DFT results

amorphous SiO2 surface with an OH density of 4.1 nm⁻², reaction O-H* + Ta(NMe2)5 → O-Ta(NMe2)4* + HNMe2 (Ta(NMe2)5 = pentakis(dimethylamido)tantalum) at a full inhibitor layer of (dimethylamino)trimethylsilane (bound by SiMe3(NMe2) + H* → SiC3H9* + C2H7N; 2.8 per nm²), 1.45 nm² slab cell, gas phase at 10 Pa by transition-state theory on HSE06-D3(BJ)//r²SCAN+rVV10 (remark: not checked against measurements; a higher saddle may lie on the way; one patch of a glass that a learned potential made; the slab has a lower form; with estimated vibrations) => activation energy of the reaction from the adsorbed state, from the local Arrhenius slope at 250 °C 3.23 eV, decadic logarithm of the rate coefficient in s⁻¹ for reaction out of the adsorbed state at 250 °C -18.4, log10 of the reactive sticking coefficient at 250 °C -35.1